CHCHCCHCHO + O → CHCHCCHCO + OH reaction with all species adsorbed on Cu(111); rev-vdW-DF2; breaking C-H bond distance at the TS 1.39 Å; H···O distance in the TS geometry (bond making) 1.31 Å; magnitude of the TS imaginary frequency with the slab atoms held fixed 1546 1/cm; net adsorbate charge at the transition state from Bader analysis -1.88 e; ZPE difference between transition state and initial state -0.18 eV
the reaction cyclo[C(C(CH2)(CH3))CH(O)CHC(CH2)CHCH]* → cyclo[C(C(CH2)2)CH(O)CHC(CH2)CHCH]* + H* on Ru(0001); rev-vdW-DF2; breaking C-H bond distance at the TS 1.45 Å; magnitude of the TS imaginary frequency with the slab atoms held fixed 822 1/cm; net adsorbate charge at the transition state from Bader analysis -1.13 e; ZPE difference between transition state and initial state -0.12 eV